DFT results

Task: estimate the vdW-DF3-opt1 result for monoclinic InGa₂PSb₂ in Cm, no. 8 (remark: doubtful: it includes the strain energy of another functional's geometry).
Answer: formation enthalpy -0.14 eV per atom

Q: What does r²SCAN give for hexagonal Hf₃Ru₃BP₂ in P6̄2m, no. 189?
A: The formation enthalpy is -1.05 eV per atom.

Task: estimate the HSE06 result for orthorhombic Sr₂PtZn in Amm2, no. 38.
Answer: formation enthalpy -0.60 eV per atom

Q: What does GGA-PBEsol give for rhombohedral CsScC₂S₆ in R3̄, no. 148?
A: The formation enthalpy is -0.47 eV per atom.

Q: What does GGA-PBEsol give for monoclinic BiGaS₃ in P2₁/m, no. 11?
A: The formation enthalpy is -0.50 eV per atom.

Task: estimate the vdW-DF2 result for monoclinic Rb₂NaInCl₄ in P2/m, no. 10.
Answer: formation enthalpy -1.92 eV per atom

Task: estimate the vdW-DF-cx result for CdP2 in I4122 (remark: doubtful: it includes the strain energy of another functional's geometry).
Answer: formation enthalpy -0.09 eV per atom

Task: estimate the HSE06 result for InGa3SbAs3 in Amm2.
Answer: formation enthalpy -0.37 eV per atom

Q: What does rVV10 give for Al2Sn2Si2O11 in P-1?
A: The formation enthalpy is -2.40 eV per atom.

Q: What does SevenNet-l3i5 (machine-learned potential) give for monoclinic In₂TeSSe in Cc, no. 9?
A: The formation enthalpy is -0.46 eV per atom.

Q: What does GGA-PBEsol give for Cs2PbClBr5 in I4mm?
A: The formation enthalpy is -1.30 eV per atom.

Q: What does GGA-PBEsol give for monoclinic In₂Ga₂S₂TeSe in Pm, no. 6?
A: The formation enthalpy is -0.43 eV per atom.

Q: What does SevenNet-0 (machine-learned potential) give for tetragonal Ta₇Ir in I4/mmm, no. 139?
A: The formation enthalpy is -0.19 eV per atom.

Q: What does r²SCAN give for rhombohedral BaPtZnIn in R3m, no. 160?
A: The formation enthalpy is -0.65 eV per atom.

Q: What does r2SCAN+rVV10+SOC give for tetragonal CsSr₂F₅ in I4/mmm, no. 139?
A: The formation enthalpy is -3.79 eV per atom.

Q: What does r²SCAN give for monoclinic AgInSe₂O₈ in C2/m, no. 12?
A: The formation enthalpy is -0.88 eV per atom.